DFT results

Within PBE0-D3(BJ), the gas-phase reaction SbH3 → SbH2 + H is found to have a bond dissociation enthalpy at 298 K of 269.1 kJ mol⁻¹ and a reaction entropy ΔSr (298 K, 1 bar) of 116 J/(mol K). Within ωB97M-V//PBE0-D3(BJ), the gas-phase reaction Cd(OH)2 → Cd(OH) + OH (remark: not checked against measurements) is found to have a bond dissociation enthalpy at 298 K of 344.8 kJ mol⁻¹, a free energy change ΔG for the reaction at 298 K, 1 bar of 302 kJ mol⁻¹, a free energy change ΔG for the reaction at 500 K, 1 bar of 273 kJ mol⁻¹ and a free energy change ΔG for the reaction at 700 K, 1 bar of 244 kJ mol⁻¹.